DFT results

## monoclinic Y8Zn2In intermetallic (C2/m)
DFT-r2SCAN results
volume per atom: 27.9 Å3/atom

## tetragonal Ti5MoSn2 intermetallic (I4/mmm)
DFT-r2SCAN results
volume per atom: 17.6 Å3/atom

## orthorhombic calcium lead telluride Ca3PbTe4 (Pmmm)
r2SCAN+rVV10 results
volume per atom: 32.7 Å3/atom

## orthorhombic barium strontium gold silicide BaSrAuSi3 (Fmmm)
DFT-r2SCAN results
volume per atom: 25.0 Å3/atom

## CaPdAuSn2 (P4/nmm)
DFT-r2SCAN results
volume per atom: 23.1 Å3/atom

## hexagonal titanium zinc antimonide Ti5ZnSb3 (P63/mcm)
DFT-r2SCAN results
volume per atom: 17.7 Å3/atom

## Na2PdF5 (C2/m)
DFT-r2SCAN results
volume per atom: 14.8 Å3/atom

## Ca4BiAsO (I4mm)
DFT-r2SCAN results
volume per atom: 24.8 Å3/atom

## CrAsSe3 (Pnma)
r2SCAN+rVV10 results
volume per atom: 22.5 Å3/atom

## trigonal Nb4W2Mo3 intermetallic (P-3m1)
DFT-r2SCAN results
volume per atom: 16.6 Å3/atom

## orthorhombic V12AlSn3 intermetallic (Pmmm)
DFT-r2SCAN results
volume per atom: 15.4 Å3/atom

## orthorhombic MoCrRhIr intermetallic (Pmmm)
DFT-r2SCAN results
volume per atom: 14.1 Å3/atom